{"formula": "Cu at the Ir Σ3 (112)[1-10] symmetric tilt GB (fcc)", "case": "1 solute atom per 0.72 nm²", "xc": "GGA-PBEsol", "remark": "the same calculation in r2SCAN missed its lab check", "segregation energy at the preferred site with respect to the substitutional position in bulk Ir (negative = exothermic) [eV]": -0.20}